DFT results

* diffusion of the substitutional Cu–Ru-vacancy pair along the Σ3 (111)[11̄0] STGB of CsCl-type RuAl: RPBE (remark: not checked against measurements) E_seg relative to the same defect in bulk RuAl (negative = bound) -0.81 eV